GGA-PBEsol gives TaCo2 [Fd-3m] (remark: without LO-TO splitting) a highest optical phonon frequency at Γ of 376 cm-1.
GGA-PBEsol gives Hf3Pt5 [Pbam] (remark: without LO-TO splitting) a highest optical phonon frequency at Γ of 179 cm-1.
GGA-PBEsol gives Ta2S5 [Cmmm] (remark: without LO-TO splitting) a highest optical phonon frequency at Γ of 421 cm-1.
MACE-MPA-0 (machine-learned potential) gives KAsSe3 [Immm] (remark: doubtful: it relaxed to a cell whose proportions differ from the given one's by over 8%; without LO-TO splitting) a highest optical phonon frequency at Γ of 291 cm-1.
GAM predicts that NaTl2TaSe4 [I-42m] (remark: without LO-TO splitting) has a highest optical phonon frequency at Γ of 255 cm-1.
r²SCAN predicts that NdIr2Cd [Pmma] (remark: without LO-TO splitting) has a highest optical phonon frequency at Γ of 186 cm-1.
GGA-PBEsol gives SrCu2GeSb2 [P-3m1] (remark: without LO-TO splitting) a highest optical phonon frequency at Γ of 152 cm-1.
GGA-PBEsol predicts that CdHgSeTe [Pmm2] (remark: without LO-TO splitting) has a highest optical phonon frequency at Γ of 171 cm-1.
HSE06 predicts that Cr2NiSn3 [Cmmm] (remark: doubtful; without LO-TO splitting) has a highest optical phonon frequency at Γ of 288 cm-1.
r²SCAN predicts that hcp nickel [P6_3/mmc] ((10-10) in-plane biaxial strain of -1%) (remark: without LO-TO splitting) has a highest optical phonon frequency at Γ of 302 cm-1.
PET-OMat-S (machine-learned potential) gives LaPd4Ga [Cmmm] (remark: without LO-TO splitting) a highest optical phonon frequency at Γ of 233 cm-1.
MACE-MPA-0 (machine-learned potential) predicts that NiAg [Pmma] (remark: without LO-TO splitting) has a highest optical phonon frequency at Γ of 202 cm-1.
GGA-PBEsol predicts that Mg3RuPd2InGa2 [Amm2] (remark: without LO-TO splitting) has a highest optical phonon frequency at Γ of 281 cm-1.
r²SCAN gives Ca2PtAu [Amm2] (remark: without LO-TO splitting) a highest optical phonon frequency at Γ of 207 cm-1.
MACE-MPA-0+D3(BJ) (machine-learned potential) gives YLuCu2Te4 [P2/m] (remark: without LO-TO splitting) a highest optical phonon frequency at Γ of 187 cm-1.
PET-OMat-S (machine-learned potential) predicts that MoPt4Ni3 [I4/mmm] (remark: without LO-TO splitting) has a highest optical phonon frequency at Γ of 234 cm-1.
r²SCAN gives BBO (BaB2O4) [R3c] (-1% [0001] uniaxial strain) (remark: without LO-TO splitting) a highest optical phonon frequency at Γ of 1550 cm-1.
GGA-PBEsol gives Au9Li2Cu [Cmmm] (remark: without LO-TO splitting) a highest optical phonon frequency at Γ of 409 cm-1.
SevenNet-0 (machine-learned potential) predicts that Pb2MgHgS4 [Pmm2] (remark: without LO-TO splitting) has a highest optical phonon frequency at Γ of 260 cm-1.
MACE-MPA-0 (machine-learned potential) predicts that VTi5Al2 [R-3m] (remark: without LO-TO splitting) has a highest optical phonon frequency at Γ of 318 cm-1.
PET-OMat-S+D3(BJ) (machine-learned potential) gives C2H12Ga2N2 [P2_1/c] (under 8 GPa) (remark: without LO-TO splitting) a highest optical phonon frequency at Γ of 3282 cm-1.
MACE-MPA-0 (machine-learned potential) predicts that MoCu3Co2 [P-6m2] (remark: without LO-TO splitting) has a highest optical phonon frequency at Γ of 236 cm-1.
r²SCAN gives K2CdPb [Cmcm] (remark: without LO-TO splitting) a highest optical phonon frequency at Γ of 164 cm-1.
PET-OMat-S (machine-learned potential) predicts that TiCu2Al [P4/mmm] (remark: without LO-TO splitting) has a highest optical phonon frequency at Γ of 277 cm-1.